Computed values

Q: What does LDA give for NiPdSi (space group #129)?
A: The density of states within about 0.4 eV of the Fermi level is 0.168 states/eV per atom.

Task: estimate the MACE-MPA-0 (machine-learned potential) result for NbMo2Ru3 (space group P-6m2).
Answer: energy of formation 0.1 eV/atom